Simulation summary

brookite (TiO2)_16 containing 1 substitutional Sn at Ti positions, fully relaxed by DFT (LDA) (remark: the same calculation in r2SCAN+rVV10 missed its lab check; these methods wrongly put other TiO2 phases below rutile; the brookite cell's phonons weren't tested) -> energy relative to the rutile phase -20.4 meV per formula unit